Computed values

formula  symmetry  theory  average volume per atom [Å³ per atom]
cubic Li3VTe4  Pm-3m, #221  PET-OMat-S (machine-learned potential)  27